{"formula": "CFLaN2", "sg": "Cmcm, No. 63", "xc": "DFT-PBEsol", "volume per atom [Å³ per atom]": 12.9}
{"formula": "TiMnFePt", "sg": "Pmmm", "case": "-2.4% uniaxial strain along [001]", "xc": "CHGNet 0.3.0 (machine-learned potential)", "volume per atom [Å³ per atom]": 13.6}